First-principles data

low-density amorphous structure of InGaZnO4 at 4.75 grams per cubic centimetre, O atom (bonded to 1 In and 2 Ga; 3.95 Å from the defect) at interstitial H (charge +1; as a hydroxyl; nearest metals In at 2.8 Å, In at 2.8 Å, Ga at 2.8 Å, In at 2.9 Å and Ga at 2.9 Å); LAK on r2SCAN geometries (remark: such values missed their lab check; a learned potential made the glass); C_Q (e²qQ/h) of ¹⁷O 4.22 MHz